First-principles data

Formula  System  Method  Remark  net Ru GPC at 200 °C [atoms/nm²]
thermal ALD of Ru on Ru(10-15) using Ru(Me-amd)2(CO)2 and B2H6  doses: 10 Pa for 2 s then 100 Pa for 10 s, with 5 s purges, Me-amd: N,N'-dimethylacetamidinate  a mean-field microkinetic model on RPBE//rev-vdW-DF2 (worse than guessing on published processes)  this model missed its lab check; every site acts as a step edge in the model; the precursor already loosens a ligand as it lands; the model has no sink for the precursor's carbon, so any that stays limits growth; saturation is unsure, as dense layers rebuild the surface; unlimited, CVD-like growth from an endless supply of gas, with solid BN favoured  4.1